β-Si3N4(0001) surface with 6.0 NH2/nm² and 6.0 NH/nm², reaction N-TaCl4* + N2H4 → N-TaCl3(NHNH2)* + HCl (co-reactant's ligand exchange; following N-H* + TaCl5 → N-TaCl4* + HCl; the grafted Ta is bonded to one N of the surface; one surface proton has also moved), A_cell = 1.50 nm²; r2SCAN+rVV10 (remark: other bonds change too); final length of the Ta-N bond formed in the reaction: 1.96 Å